Simulation summary

Calculations on the etch step (*Si)3Si(NH2) + HF(g) → (*Si)2SiF(NH2) + *SiH (HF breaking the Si-Si back bond) on hydrogen-terminated silicon (111) with one Si-H bond per top-layer atom (1.15 nm² supercell) with rev-vdW-DF2//r2SCAN+rVV10 (remark: r2SCAN+rVV10 missed its lab check on barriers) yield an activation barrier (from the adsorbed state) of 1.89 eV, a transition-state energy (relative to the separated reactants) of 1.37 eV and a reverse barrier of 1.67 eV.

Calculations on the reaction O-H* + SiMe2(NMe2)2 → O-SiMe2(NMe2)* + HNMe2 (first ligand exchange) on amorphous SiO2 with 4.1 OH per nm² (1.45 nm² cell) with rev-vdW-DF2//r2SCAN+rVV10 (remark: r2SCAN+rVV10 missed its lab check on barriers; a higher saddle may lie on the way; one patch of a glass that a learned potential made; the saddle covers only a later part of the step) yield an activation barrier (from the start of the path) of 0.65 eV and a transition-state energy (relative to the separated reactants) of -0.66 eV.